{"compound": "SrEr2S4", "space_group": "Pnma", "method": "hybrid DFT (HSE06)", "optical dielectric constant": 5.28, "RI": 2.30, "optical anisotropy Δn": 0.066, "normal-incidence reflectivity from ε∞": 0.155, "electronic polarizability αe [Å³ per formula unit]": 23.6}
{"compound": "Mg₃In₂Se₆", "space_group": "R3, #146", "system": "electrons", "method": "r2SCAN + SOC", "thermoelectric power at 900 K and a carrier density of 1e+18 cm⁻³ [uV/K]": -442, "thermoelectric power at 900 K and a carrier density of 1e+19 cm⁻³ [uV/K]": -250, "thermoelectric power at 900 K and a carrier density of 1e+20 cm⁻³ [uV/K]": -97}
{"compound": "Ca₂GaRhO₅", "space_group": "Cmc2₁, #36", "method": "DFT (r2SCAN)", "ε(0)": 14.2}
{"compound": "LaAcO₂Te", "space_group": "I4mm, #107", "system": "at a temperature of 600 K", "method": "DFT (r2SCAN)", "median phonon group velocity (heat-carrying modes, κ_max direction) [km/s]": 1.6, "median relaxation time of heat-carrying phonons along the highest-κ direction [ps]": 5.4}
{"compound": "SrIrGe3", "space_group": "I4mm", "method": "DFT (r2SCAN)", "superconducting gap Δ [meV]": 0.061, "London penetration depth λL [nm]": 57, "SC coherence length (ξ) [nm]": 1500, "γ (with electron-phonon mass enhancement) [mJ/(K² mol of formula units)]": 5.4, "N_↑(EF) + N_↓(EF) [per eV per atom]": 0.32, "ħω_p [eV]": 4.1}
{"compound": "BiSb₃Se₆", "space_group": "P2₁/m, #11", "system": "at a temperature of 300 K", "method": "r2SCAN+rVV10", "50% thermal conductivity accumulation frequency at 100 nm grain size [cm-1]": 37, "90% thermal conductivity accumulation frequency at 100 nm grain size [cm-1]": 106}
{"compound": "C2H2CaO4", "space_group": "P43212", "method": "r2SCAN+rVV10", "remark": "without LO-TO splitting", "maximum zone-center phonon frequency (no LO-TO splitting) [cm-1]": 2996}
{"compound": "anti-Ruddlesden-Popper Na₄OI₂", "method": "hybrid DFT (HSE06)", "optical dielectric constant": 3.16, "RI": 1.78, "optical anisotropy Δn": 0.001, "normal-incidence reflectivity from ε∞": 0.078, "electronic polarizability αe [Å³ per formula unit]": 17.2}